Computed values

## Ga2AlBAs4 [Cm], (010) surface, t_film = 5.7 Å
HSE results
electron affinity: 4.9 eV